First-principles data

[DD-PBE0 on HSE06 geometries] zinc-blende BN, vanadium-for-boron substitution, charge +1, spin 1/2, about D2d symmetry, nucleus: B with 4 N at 1.56 to 1.57 Å, 3.62 Å from the atom with the most spin, mean of 4 alike: isotropic ¹¹B hyperfine coupling constant = 0.19 MHz, ¹¹B anisotropic hyperfine constant b (A∥ = a + 2b) = 0.60 MHz, nuclear quadrupole coupling constant of ¹¹B = -0.12 MHz, N↑ − N↓ in the atom's Voronoi cell = 0.000 electrons